First-principles data

Calculations on Al6 Fe4 Ir1 Ru1 [I4/mmm] with rev-vdW-DF2 (remark: doubtful: it includes the strain energy of another functional's geometry) yield an E_mix (ref. Fe2IrAl3 and Fe2RuAl3, both P4/mmm) of -6.622 meV per atom.